{"formula": "rhombohedral Al4C3", "sg": "R-3m", "case": "-1% biaxial strain in the (10-10) plane", "xc": "PET-OMAD-S (machine-learned potential)", "energy relative to the unstrained structure [meV/atom]": 2.385, "half-trace of the in-plane stress tensor (compression negative) [GPa]": -3.376}
{"formula": "monoclinic Cr₂InN₃Y₆", "sg": "C2/m", "xc": "MACE-MPA-0 (machine-learned potential)", "remark": "not the ground state", "VRH shear modulus G [GPa]": 31.05, "Young's modulus E in the Hill approximation [GPa]": 80.45, "Γ-point frequency of the computational cell's topmost phonon branch [cm⁻¹]": 401.1, "ΔH_mix relative to Y₂InN (R3̄m) and Y₂CrN (R3̄m) [meV/atom]": -40.72, "VRH Poisson's ratio": 0.295, "v_L (polycrystal) [km/s]": 4.449}
{"formula": "tetragonal Cu₂S₄SiSr", "sg": "I4̄2m", "case": "+1.2% biaxial strain parallel to (001)", "experiment": "unstrained Cu2S4SiSr (trigonal): band gap 3.4 eV", "xc": "HISS", "calculated E_g [eV]": 2.9}
{"formula": "triclinic Pt₄S₄Si₃Sn", "sg": "P1", "xc": "LDA", "remark": "doubtful: it includes the strain energy of another functional's geometry", "ΔH_mix relative to PtSiS (Pca21) and PtSnS (Pca21) [meV/atom]": 35.24}
{"formula": "monoclinic Bi₂O₄Sr", "sg": "C2/m", "case": "ε = +2% along [001], all other strain components zero", "xc": "r²SCAN+rVV10", "calculated E_g [eV]": 3.1}
{"formula": "rhombohedral AgF₂K", "sg": "R3̄m", "xc": "r2SCAN", "remark": "without LO-TO splitting", "top zone-centre optical mode [cm⁻¹]": 475}
{"formula": "orthorhombic AsGa₂In₂N₃", "sg": "Pmm2", "xc": "HSE03", "lowest q = 0 optical phonon frequency ν_opt (minus sign if imaginary) [cm⁻¹]": 60.90}
{"formula": "BaZnSiGe2", "sg": "I4mm", "xc": "r2SCAN", "enthalpy of formation [eV/atom]": -0.3}
{"formula": "tetragonal AlHf₄Ni", "sg": "I422", "xc": "r2SCAN", "density of states N(E) averaged over approximately E_F ± 0.2 eV [states/eV per atom]": 1.064, "VRH shear modulus G [GPa]": 25.25, "Young's modulus E in the Hill approximation [GPa]": 70.96, "elastic constant C11 [GPa]": 172.9, "elastic constant C12 [GPa]": 104.3, "elastic constant C13 [GPa]": 107.8}
{"formula": "triclinic P₃PbSbSn₂Zn", "sg": "P1", "case": "-1% biaxial strain parallel to (100)", "xc": "PET-OMAD-S (machine-learned potential)", "lowest q = 0 optical phonon frequency ν_opt (minus sign if imaginary) [cm⁻¹]": 50.40}
{"formula": "CuAg2Al3O6", "sg": "C2/m", "xc": "LDA", "enthalpy of formation [eV/atom]": -2.3}
{"formula": "tetragonal CsF₄TlZn", "sg": "I4mm", "xc": "rMS-RPBEl", "enthalpy of formation [eV/atom]": -2.1}